TiPt2CoSi4 [Pm], -0.75% uniaxial strain along [010] by r2SCAN → density of states within about 0.2 eV of the Fermi energy 0.314 states/eV per atom
molybdenum mononitride [I4/mmm, #139] by PBE+D3(BJ) → density of states within about 0.2 eV of the Fermi energy 0.459 states/eV per atom, mean magnitude of the group velocity on the Fermi surface 4.853 10⁵ m/s, relative energy E_rel vs. the NiAs-type polymorph 322.9 meV atom⁻¹
Ni₆Si₂Ge [P6̄, #174], 15 GPa by LDA → density of states within about 0.2 eV of the Fermi energy 0.375 states/eV per atom
PdFe [Pm3̄m, #221] by PBE (remark: not the ground state) → density of states within about 0.2 eV of the Fermi energy 1.330 states/eV per atom, mean magnitude of the group velocity on the Fermi surface 3.012 10⁵ m/s, spin polarization near the Fermi level -78.44 %, maximum local spin moment 3.301 Bohr magnetons [measured: PdFe (CuAu type, P4/mmm): ordered moment 2.9 μB (for Fe, ordered state)]
Au₃Zn₂ [R3̄m, #166] by PBE (remark: doubtful) → density of states within about 0.2 eV of the Fermi energy 0.290 states/eV per atom
ordered Co₃Ge₀.₅Si₀.₅ [P4/mmm, #123] by RPBE → density of states within about 0.2 eV of the Fermi energy 1.474 states/eV per atom, spin polarization near the Fermi level -74.99 %, maximum local spin moment 1.109 Bohr magnetons
In₄PbSi [R3m, #160] by vdW-DF-cx → density of states within about 0.2 eV of the Fermi energy 0.414 states/eV per atom
TiHf₂NbSi₄ [Pmmm, #47], (100)-plane biaxial strain: -0.8% by PBEsol → density of states within about 0.2 eV of the Fermi energy 0.518 states/eV per atom, strain energy Es 1.421 meV atom⁻¹, avg. in-plane stress (+ = tension) -1.727 GPa
RuIr₂ [P3̄m1, #164] by AM05 → density of states within about 0.2 eV of the Fermi energy 0.919 states/eV per atom, mean magnitude of the group velocity on the Fermi surface 6.296 10⁵ m/s
LiZnH₂ [P4/mmm, #123] by r2SCAN → density of states within about 0.2 eV of the Fermi energy 0.148 states/eV per atom
TiMoRu₂ [P4/mmm, #123], +3% [001] uniaxial strain, lateral dimensions fixed by PBE → density of states within about 0.2 eV of the Fermi energy 0.797 states/eV per atom, mean magnitude of the group velocity on the Fermi surface 4.297 10⁵ m/s, uniaxial stress (tension positive) 9.251 GPa
CSi₃ [P3m1, #156], (0001)-plane biaxial strain: -0.5% by LDA → density of states within about 0.2 eV of the Fermi energy 0.178 states/eV per atom